DFT results

When beta-ruthenium tetraphosphide in P-1 is calculated with rev-vdW-DF2 (remark: not checked against measurements), the harmonic free energy of formation at 200 °C (from solid Ru and black phosphorus) is -0.437 eV/atom, the harmonic free energy of formation at 300 °C (from solid Ru and black phosphorus) is -0.431 eV/atom and the harmonic free energy of formation at 400 °C (from solid Ru and black phosphorus) is -0.425 eV/atom. When the reaction SiH2Cl* + H* → SiH2* + HCl(g) (elimination from an adsorbed fragment; the group's Cl leaves with the other site's H, and its Si atom bonds to that site) at two neighbouring atoms of a step's edge (C-SiH2Cl and C-H) on otherwise H-passivated 4H-SiC(0001) surface with bilayer-high steps (2.62 nm² surface cell) is calculated with r2SCAN+rVV10 (remark: the reference surface relaxed to a lower form), the length of the new Si-C bond in the product is 1.98 Å.